Calculated properties

- near-interface V_N plus S for SiO2 on Si3N4, within non-crystalline SiO2, 1.1 Å from interface no. 1: DFT-HSE06 (remark: one site in one model; the defect moves or rebonds away from this site; its rebonding leaves an atom further out short of a bond; not checked against measurements) E_bind of S (isolated-atom reference, positive = stable against loss of the atom), same charge +1 with and without the atom 3.06 eV, E_bind of S (isolated-atom reference, positive = stable against loss of the atom), same charge 0 with and without the atom 2.30 eV, E_bind of S (isolated-atom reference, positive = stable against loss of the atom), same charge -1 with and without the atom 2.68 eV, detachment energy of sulfur as a free atom when the Fermi level lies at the valence band edge of amorphous Si3N4 3.06 eV, energy released on binding a free S atom, with the Fermi level at mid-gap of amorphous Si3N4 2.82 eV, detachment energy of sulfur as a free atom when the Fermi level lies at the conduction band edge of amorphous Si3N4 2.68 eV
- an O vacancy with added S near the interface of orthorhombic Hf0.5Zr0.5O2(100) on amorphous SiO2, 0.3 Å into the orthorhombic Hf0.5Zr0.5O2 from interface 1: HISS (remark: one site in one model; the passivant doesn't stay bonded at the defect; includes a wider rearrangement of the stack; its depth differs with its charge; not checked against measurements) binding energy (positive if bound) relative to a free S atom (Fermi level at the VBM of orthorhombic Hf0.5Zr0.5O2) 10.91 eV
- an N vacancy with added S near the interface of SiO2 on the polar faces of GaN, 1.3 Å into the GaN from interface 1, the Ga face, (0001), of GaN against SiO2: HISS (remark: one site in one model; the defect moves or rebonds away from this site; includes a wider rearrangement of the stack; a lower state of another sort isn't counted; its rebonding leaves an atom further out short of a bond; not checked against measurements) S BE w.r.t. isolated atom (Fermi level at GaN VB maximum, positive = bound) 0.88 eV, BE w.r.t. free S atom (positive = bound, midgap EF in GaN) 4.93 eV
- defect complex of an oxygen vacancy and an added sulfur atom near the a-HfO2/a-In2O3 heterointerface, within non-crystalline In2O3, 0.6 Å from interface no. 1: HISS (remark: one site in one model; a lower state of another sort isn't counted; a lower structure may be missing; the passivant doesn't stay bonded at the defect; includes a wider rearrangement of the stack; not checked against measurements) detachment energy of sulfur as a free atom when the Fermi level lies at the valence band edge of amorphous In2O3 12.56 eV, energy released on binding a free S atom, with the Fermi level at mid-gap of amorphous In2O3 6.64 eV
- an O vacancy with added S near the interface of amorphous La2O3 on amorphous SiO2, 1.8 Å into the amorphous La2O3 from interface 1: HISS (remark: one site in one model; a nearby site is lower; a lower state of another sort isn't counted; the defect moves or rebonds away from this site; includes a wider rearrangement of the stack; its depth differs with its charge; not checked against measurements) E_bind of S (isolated-atom reference, positive = stable against loss of the atom), same charge +1 with and without the atom 5.13 eV
- Si4O5N2 on a Si(001) substrate, Si dangling bond (backed by three Si, a model of the Pb1 centre) with added S near the interface, 1.1 Å from interface 2 on the Si side: HISS (remark: one site in one model; the site was built around H, so may be tight; a lower structure may be missing; the passivant also bonds to other atoms; not checked against measurements) E_bind of S (isolated-atom reference, positive = stable against loss of the atom), same charge +1 with and without the atom 2.90 eV, E_bind of S (isolated-atom reference, positive = stable against loss of the atom), same charge 0 with and without the atom 2.38 eV, E_bind of S (isolated-atom reference, positive = stable against loss of the atom), same charge -1 with and without the atom 2.81 eV, energy required to remove S as a free atom with EF at the top of the Si valence band 2.90 eV, Eb vs. free S atom (EF at Si midgap, positive if bound) 2.42 eV, binding energy Eb with respect to a free S atom (EF at the Si CBM, Eb > 0 if bound) 2.74 eV
- regular Si-Si bond + S, near the SiO2/Si0.75Ge0.25(001) interface (Si0.75Ge0.25 strained to Si), within Si0.75Ge0.25, 1.6 Å from interface no. 1: DFT-HSE06 (remark: one site in one model; not checked against measurements) E_bind of S (isolated-atom reference, positive = stable against loss of the atom), same charge 0 with and without the atom 3.50 eV, S BE w.r.t. isolated atom (Fermi level at Si0.75Ge0.25 VB maximum, positive = bound) 3.50 eV, BE w.r.t. free S atom (positive = bound, midgap EF in Si0.75Ge0.25) 3.50 eV, energy cost of removing the bound S as a free atom with EF at the conduction band edge of Si0.75Ge0.25 3.50 eV
- an O vacancy with added S near the interface of amorphous Al2O3 on amorphous InGa3Zn2O8, 0.7 Å into the amorphous Al2O3 from interface 1: DFT-r2SCAN (remark: one site in one model; a lower state of another sort isn't counted; a lower structure may be missing; the passivant doesn't stay bonded at the defect; includes a wider rearrangement of the stack; an unsure charge correction; not checked against measurements) detachment energy of sulfur as a free atom when the Fermi level lies at the valence band edge of amorphous InGa3Zn2O8 6.10 eV
- defect complex of an oxygen vacancy and an added sulfur atom near the a-SiO2/a-InGaZnO4 heterointerface, within non-crystalline SiO2, 0.3 Å from interface no. 1: HISS (remark: one site in one model; not checked against measurements) E_bind of S (isolated-atom reference, positive = stable against loss of the atom), same charge +1 with and without the atom 2.56 eV, E_bind of S (isolated-atom reference, positive = stable against loss of the atom), same charge 0 with and without the atom 4.30 eV, detachment energy of sulfur as a free atom when the Fermi level lies at the conduction band edge of amorphous InGaZnO4 4.30 eV